Simulation summary

Crystal & Space group & Functional & Result \\
\hline
Tl3Hg2USe6 & C2/m & r2SCAN+rVV10 & electrons per atom (filled shells, U 5f) 2.9; band centre from the valence band top (filled shells, U 5f) -0.70 eV; electrons per atom (filled shells, Se 4p) 4.5; band centre from the valence band top (filled shells, Se 4p) -2.03 eV \\
melilite-type Sr$_2$MgGe$_2$O$_7$ & - & r2SCAN & electrons per atom (filled shells, Ge 4s) 0.5; band centre from the valence band top (filled shells, Ge 4s) -6.07 eV; electrons per atom (filled shells, Ge 4p) 1.0; band centre from the valence band top (filled shells, Ge 4p) -3.10 eV; electrons per atom (filled shells, O 2p) 5.2; band centre from the valence band top (filled shells, O 2p) -1.43 eV \\
Zr$_2$ON$_2$ & P1, no. 1 & r2SCAN & electrons per atom (filled shells, Zr 4d) 1.9; band centre from the valence band top (filled shells, Zr 4d) -3.19 eV; electrons per atom (filled shells, O 2p) 4.9; band centre from the valence band top (filled shells, O 2p) -3.99 eV; electrons per atom (filled shells, N 2p) 4.2; band centre from the valence band top (filled shells, N 2p) -2.09 eV \\
Y$_2$Ru$_5$SiB$_2$ & P4/mbm, no. 127 & r2SCAN & electrons per atom (filled shells, Y 4d) 2.1; band centre from the Fermi level (filled shells, Y 4d) -2.61 eV; electrons per atom (filled shells, Ru 4d) 7.3; band centre from the Fermi level (filled shells, Ru 4d) -2.23 eV; electrons per atom (filled shells, Si 3p) 2.7; band centre from the Fermi level (filled shells, Si 3p) -3.62 eV \\
potassium scandium indium chloride KScIn$_2$Cl$_6$ & R$\bar{3}$, no. 148 & r2SCAN+rVV10 & electrons per atom (filled shells, K 3p) 6.0; band centre from the valence band top (filled shells, K 3p) -12.36 eV; electrons per atom (filled shells, Sc 3d) 1.5; electrons per atom (filled shells, In 5s) 1.9; band centre from the valence band top (filled shells, In 5s) -1.73 eV; electrons per atom (filled shells, In 5p) 0.8 \\
Mg4Pd4Si3 & C2/c & r2SCAN & electrons per atom (filled shells, Pd 4d) 9.4; band centre from the Fermi level (filled shells, Pd 4d) -4.20 eV; electrons per atom (filled shells, Si 3p) 3.5; band centre from the Fermi level (filled shells, Si 3p) -3.68 eV \\
yttrium tin nitride Y$_3$SnN & Cmcm, no. 63 & r2SCAN & electrons per atom (filled shells, Y 4d) 1.9; band centre from the Fermi level (filled shells, Y 4d) -2.15 eV; electrons per atom (filled shells, Sn 5s) 1.4; band centre from the Fermi level (filled shells, Sn 5s) -7.73 eV; electrons per atom (filled shells, Sn 5p) 3.1; band centre from the Fermi level (filled shells, Sn 5p) -2.33 eV \\
C17H16O2S & P-1 & r2SCAN+rVV10 & electrons per atom (filled shells, S 3p) 1.7; band centre from the valence band top (filled shells, S 3p) -7.30 eV \\
sodium thallium zinc iodide NaTlZnI$_4$ & P2$_1$/m, no. 11 & r2SCAN+rVV10 & electrons per atom (filled shells, Tl 6s) 2.0; band centre from the valence band top (filled shells, Tl 6s) -4.02 eV; electrons per atom (filled shells, Tl 6p) 0.9; electrons per atom (filled shells, Zn 3d) 10; band centre from the valence band top (filled shells, Zn 3d) -6.17 eV; electrons per atom (filled shells, I 5p) 5.5 \\
ZnFe(PO$_4$)$_2$ & P2$_1$/m, no. 11 & r2SCAN+U & electrons per atom (filled shells, O 2p) 5.0; band centre from the Fermi level (filled shells, O 2p) -3.02 eV \\
Na$_{15}$SnGe$_8$P & Cmcm, no. 63 & r2SCAN & electrons per atom (filled shells, Sn 5s) 1.7; band centre from the valence band top (filled shells, Sn 5s) -6.46 eV; electrons per atom (filled shells, Sn 5p) 4.0; band centre from the valence band top (filled shells, Sn 5p) -0.96 eV; electrons per atom (filled shells, Ge 4s) 1.6; band centre from the valence band top (filled shells, Ge 4s) -8.20 eV \\
C$_6$H$_4$CuN$_4$O$_2$ & P2$_1$2$_1$2$_1$, no. 19 & r2SCAN+rVV10 & electrons per atom (filled shells, N 2p) 3.3; band centre from the valence band top (filled shells, N 2p) -4.95 eV; electrons per atom (filled shells, H 1s) 0.7; band centre from the valence band top (filled shells, H 1s) -6.32 eV \\
Rb2SrMgBi2 & Pmc21 & r2SCAN+rVV10 & electrons per atom (filled shells, Rb 4p) 6.0; band centre from the valence band top (filled shells, Rb 4p) -12.55 eV; electrons per atom (filled shells, Bi 6s) 1.8; band centre from the valence band top (filled shells, Bi 6s) -9.86 eV; electrons per atom (filled shells, Bi 6p) 4.8; band centre from the valence band top (filled shells, Bi 6p) -1.27 eV \\
molybdenum manganese iridium silicide MoMnIrSi & F$\bar{4}$3m, no. 216 & r2SCAN & electrons per atom (filled shells, Si 3p) 2.9; band centre from the Fermi level (filled shells, Si 3p) -4.86 eV \\
Er5Ni2In4 & Pbam & r2SCAN & electrons per atom (filled shells, In 5p) 2.3; band centre from the Fermi level (filled shells, In 5p) -2.35 eV \\
ZnGeO$_3$ & Pnma, no. 62 & r2SCAN & electrons per atom (filled shells, Zn 3d) 9.9; band centre from the valence band top (filled shells, Zn 3d) -4.24 eV; electrons per atom (filled shells, Ge 4s) 0.6; band centre from the valence band top (filled shells, Ge 4s) -8.01 eV; electrons per atom (filled shells, Ge 4p) 1.0; band centre from the valence band top (filled shells, Ge 4p) -5.12 eV \\